[BEEF-vdW] Ni2Co3Cu3Al8 [Amm2]: average DOS within approximately ±0.4 eV of the Fermi level = 0.447 states/eV per atom
[r2SCAN+SOC] Ge8S3Se3Te2 [Cm], two-dimensional structure, N = 2 layers (remark: doubtful): IP = 4.50 eV
[AM05] InAl4P2As3 [Imm2], Sn-on-Al substitution (Sn_Al) (site 1 of 4), on 1 of 12 sublattice sites (remark: doubtful: it includes the strain energy of another functional's geometry): ΔE_sub = 1.68 eV
[MS1] AgPbSeF(1 0 1) surface [P4/nmm], 11.2 Å thick film: electron affinity (EA) = 3.88 eV
[HSE] Cd7Se3Te4 [R3m], As-on-Se substitution (As_Se) (site 1 of 3), on 1 of 9 sublattice sites (remark: doubtful: a missing or small moment may come from starting with too little spin, or none): calculated largest eigenvalue gap in the neighborhood of the Fermi level = 0.987 eV, calculated energy gap between occupied and unoccupied states = 0.000 eV, total spin moment m_s of the cell = 0.000 μB, highest spin moment of any atom = 0.034 μB
[HSE] LaPd4Al [Cmmm], neutral La interstitial (La_i), supercell size: 36 atoms: average DOS within approximately ±0.4 eV of the Fermi level = 0.361 states/eV per atom
[r2SCANh] BaGa4O7 [Pmn21], Pb-on-Ga substitution (Pb_Ga) (site 2 of 2), on 1 of 16 sublattice sites (remark: doubtful): calculated largest eigenvalue gap in the neighborhood of the Fermi level = 1.570 eV
[HISS] Sr2AuAl7 [P4mm]: average DOS within approximately ±0.4 eV of the Fermi level = 0.239 states/eV per atom
[r2SCAN+rVV10] Sc2RhGa3 [P63/mmc]: average DOS within approximately ±0.4 eV of the Fermi level = 0.535 states/eV per atom
[HSE] Zr5Pb3Te [P63/mcm], neutral missing Pb atom (v_Pb), supercell size: 36 atoms, reference: pure elements (remark: doubtful: it includes the strain energy of another functional's geometry): defect formation energy = 3.72 eV
[r2SCAN+rVV10] Ti2Pt2SeS3Te4 [P1]: average DOS within approximately ±0.4 eV of the Fermi level = 0.226 states/eV per atom, mixing enthalpy with respect to Cm TiPtSe2Te2 and Cm TiPtS2Te2 = -4.951 meV atom⁻¹
[PET-OMat-S (machine-learned potential)] MgTaNi2 [P4/mmm]: formation energy from the elements = -0.19 eV atom⁻¹
[LDA] Ba2AuCu, slab model of the (11-20) surface, film thickness ~9 Å: calculated band gap = 0.00 eV
[r²SCAN] HfZrIrW3 [R3m]: Debye temperature from elastic constants = 299.0 K
[HSE] Sc3PtC [Imma]: average DOS within approximately ±0.4 eV of the Fermi level = 0.584 states/eV per atom
[GGA-PBEsol] antiferroelectric NaCN(0 0 1) surface, 14.6 Å thick film: electron affinity (EA) = 2.84 eV
[vdW-DF3-opt1] Cu6Zn5Ge [P2/m], (001) surface, 6.4 Å film (remark: doubtful: it includes the strain energy of another functional's geometry): surface energy γ = 1.26 J m-2
[BEEF-vdW] Ag2In [Pnma], neutral In-on-Ag antisite defect (In_Ag) (site 1 of 2), supercell size: 24 atoms: average DOS within approximately ±0.4 eV of the Fermi level = 0.311 states/eV per atom
[r2SCAN+rVV10] KGeVCl6 [P312]: magnetic moment per atom = 0.22 μ_B/atom
[r²SCAN] Sc10Ga3Bi3 [P-62m], neutral Bi interstitial (Bi_i), supercell size: 32 atoms: maximum host-atom displacement Δr_max = 3.501 Å
[r2SCAN+rVV10] NbCoP [Pnma], (100) surface, 12.1 Å film: average DOS within approximately ±0.2 eV of the Fermi level = 0.827 states/eV per atom
[vdW-DF-cx] A15 Nb3Rh, Pb-on-Rh substitution (Pb_Rh), on 1 of 8 sublattice sites: average DOS within approximately ±0.4 eV of the Fermi level = 0.976 states/eV per atom
[r²SCAN] TiW2NbO8 [Cmmm]: average DOS within approximately ±0.4 eV of the Fermi level = 0.391 states/eV per atom
[HSE06+D3(BJ)] BaH5O3Cl [P4/nmm]: calculated largest eigenvalue gap in the neighborhood of the Fermi level = 6.695 eV, calculated energy gap between occupied and unoccupied states = 6.695 eV